First-principles data

HSE06 predicts that hexagonal tungsten carbide (+4.5% [0001]/[11-20] shear strain) (remark: without LO-TO splitting) has a highest optical phonon frequency at Γ of 682 cm^-1.
vdW-DF-cx predicts that orthorhombic Ca3GeO (Imma) (biaxial ε∥ = +2.25%, (001) plane) has a strain energy of 9.009 meV/atom and a mean biaxial stress (tension positive) of 2.997 GPa.